DFT results

formula & symmetry & system & theory & result \\
\hline
Ti$_{2}$ZrHfO$_{8}$ & P422 & - & r²SCAN & computed direct gap E$_{g}$,dir 3.438 eV \\
Ti$_{2}$ZrBa$_{3}$O$_{9}$ & P4/mmm & (001) in-plane biaxial strain of -3.6% & GGA-PBEsol & conduction-band effective mass 0.58 m_0 \\
Nb$_{3}$Sn$_{3}$C$_{4}$Ge$_{2}$ & P3m1 & - & rev-vdW-DF2 & atomic volume 18.2 Å^3/atom \\
Ni$_{4}$GeSi$_{3}$ & R3 & (11$\bar{2}$0) in-plane biaxial strain of -1.5% & RPBE & mean density of states in a window of roughly ±0.2 eV centred on E$_{F}$ 0.373 states/eV per atom; strain energy per atom 4.151 meV per atom; average in-plane stress (tensile positive) -3.486 GPa \\